{"compound": "diamond-cubic Ge", "space_group": "Fd-3m", "system": "vacancy of Ge next to interstitial F, in its lowest form at each charge", "method": "HSE06", "remark": "the spin is unsure; it may have changed its form", "formation energy relative to the unstrained crystal at -2% biaxial strain in the (001) plane, most stable orientation, defect charge -1, Fermi energy at the valence band edge [meV]": -264, "formation energy relative to the unstrained crystal at +2% biaxial strain in the (001) plane, most stable orientation, defect charge -1, Fermi energy at the valence band edge [meV]": -255}